Simulation summary

According to r2SCAN, monoclinic K2RuO2F4 [C2/m, #12] has a m_e*[010] of 7.6 m0, an electron m* at 15° relative to the c axis of 17 m0 and an effective electron mass at 15° to the a* axis of 20 m0. At the r2SCAN+rVV10 level, tetragonal CsNaHgTe2 [I-4m2, #119] shows an in-plane (ab) electron effective mass of 0.18 m0 and an electron effective mass along c of 0.12 m0. According to r2SCAN+rVV10, rhombohedral BaSrAsCl [R3m, #160] has an in-plane (ab) electron effective mass of 0.48 m0 and an electron effective mass along c of 0.45 m0. At the r2SCAN+rVV10 level, monoclinic SiSb [C2/m, #12] shows a m_e*[010] of 0.15 m0, an effective mass of electrons at an angle of 17° to [10−1] of 0.30 m0 and an effective mass of electrons at an angle of 11° to [101] of 3.1 m0. At the r2SCAN level, orthorhombic MgTeO4 [Pbcn, #60] shows a m_e*[010] of 0.40 m0, an electron effective mass along c of 0.40 m0 and an electron mass parallel to the a-axis of 0.53 m0. At the r2SCAN level, monoclinic calcium carbonate [P2_1, #4] shows an effective electron mass at 2° to the ab-plane normal of 1.4 m0, a m_e*[010] of 2.0 m0 and a conduction-band effective mass at 2° from the a axis of 2.1 m0. According to r2SCAN, monoclinic CaPdF5 [C2/c, #15] has a m_e*[010] of 1.4 m0, an effective electron mass at 7° to the a* axis of 5.4 m0 and an electron m* at 7° relative to the c axis of 9.2 m0. According to r2SCAN+U, monoclinic Li3Ni(CO3)(PO4) [P2_1/m, #11] has an electron mass parallel to the a-axis of 20 m0. According to r2SCAN, monoclinic Tl2Ag2CdF6 [C2/m, #12] has an effective electron mass at 2° to the a* axis of 0.72 m0, a m_e*[010] of 1.0 m0 and an electron m* at 2° relative to the c axis of 2.3 m0. According to r2SCAN, monoclinic yttrium oxide fluoride [P2_1/c, #14] has a conduction-band effective mass at 25° from the a axis of 0.53 m0, a m_e*[010] of 0.53 m0 and an effective electron mass at 25° to the ab-plane normal of 0.63 m0. According to r2SCAN+rVV10, LaAmBr4 [C2/c] has an electron m* at 3° relative to the c axis of 0.73 m0, an effective electron mass at 3° to the a* axis of 4.9 m0 and a m_e*[010] of 9.4 m0. At the r2SCAN+U level, tetragonal SrAcCrO4 [I4mm, #107] shows an in-plane (ab) electron effective mass of 0.51 m0 and an electron effective mass along c of 0.87 m0. At the r2SCAN+U level, trigonal AcCoIrO6 [P312, #149] shows an in-plane (ab) electron effective mass of 2.4 m0. At the r2SCAN+rVV10 level, C7H5NO5Pb [P21/c] shows a conduction-band effective mass at 3° from the a axis of 1.4 m0, an effective electron mass at 3° to the ab-plane normal of 4.8 m0 and a m_e*[010] of 18 m0. According to r2SCAN+U, monoclinic SrNiF5 [C2/c, #15] has a m_e*[010] of 2.8 m0. According to r2SCAN, horváthite-(Y) (NaY(CO3)F2) has an electron mass parallel to the a-axis of 1.1 m0, a m_e*[010] of 4.8 m0 and an electron effective mass along c of 20 m0. At the r2SCAN level, Rb2Al2Si3O10 [Fdd2] shows an electron effective mass along c of 0.47 m0, an electron mass parallel to the a-axis of 0.48 m0 and a m_e*[010] of 0.49 m0. At the r2SCAN level, monoclinic Ba2In(OH)7 [C2/c, #15] shows an effective electron mass at 20° to the ab-plane normal of 0.43 m0, a m_e*[010] of 0.44 m0 and a conduction-band effective mass at 20° from the a axis of 0.46 m0. According to r2SCAN+rVV10, Rb3PrPm2S6 [C2/m] has an electron mass parallel to the a-axis of 0.50 m0, a m_e*[010] of 0.50 m0 and an effective mass of electrons along the ab-plane normal of 0.71 m0. At the r2SCAN level, orthorhombic BaAuSeF [Cmme, #67] shows a m_e*[010] of 0.26 m0, an electron mass parallel to the a-axis of 0.94 m0 and an electron effective mass along c of 1.7 m0. According to r2SCAN+rVV10, CsKSiSe2S [C2/m] has an effective mass of electrons at an angle of 14° to [101] of 0.70 m0, a m_e*[010] of 0.92 m0 and an effective mass of electrons at an angle of 9° to [10−1] of 4.2 m0. At the r2SCAN+rVV10 level, PrSCl [P21/c] shows an electron m* at 8° relative to the c axis of 0.77 m0, an effective electron mass at 8° to the a* axis of 1.1 m0 and a m_e*[010] of 2.2 m0. According to r2SCAN+rVV10, monoclinic Na3YNp2Se6 [C2/m, #12] has a m_e*[010] of 0.31 m0, an effective electron mass at 7° to the a* axis of 0.51 m0 and an electron m* at 7° relative to the c axis of 0.68 m0. According to r2SCAN+rVV10, triclinic C14H8N4S6 [P-1, #2] has an electron mass parallel to the a-axis of 1.7 m0 and an effective electron mass at 4° to the b* axis of 14 m0.